According to ωB97X-D3(BJ), the transition state of the gas-phase ligand exchange Ir(acac)(cod) + AlCl3 → Ir(cod)Cl + Al(acac)Cl2 (singlet path, step 1 of 2; acac: acetylacetonate, cod: 1,5-cyclooctadiene) has a Ir-O distance (bond that the reaction breaks) of 2.10 Å, a Ir-O Mayer bond order (bond that the reaction breaks) of 0.48, a Al-Cl distance (bond that the reaction breaks) of 2.17 Å, a Al-Cl Mayer bond order (bond that the reaction breaks) of 0.95, a Ir-Cl distance (bond that the reaction forms) of 2.61 Å and a Ir-Cl Mayer bond order (bond that the reaction forms) of 0.27. According to HSE06 hybrid DFT, a F–vacancy defect pair (FO–VO) in hafnon (HfSiO4) (charge 0, spin 1/2, about Cs symmetry, nucleus: Hf with 1 F at 2.06 Å and 7 O at 2.07 to 2.29 Å, 4.36 Å from the atom with the most spin) (remark: this charge is never the stable one) has a net spin on the atom (in its Voronoi cell) of 0.006 electrons, a net p spin on the atom (in its PAW sphere) of 0.001 electrons and a net d spin on the atom (in its PAW sphere) of 0.005 electrons.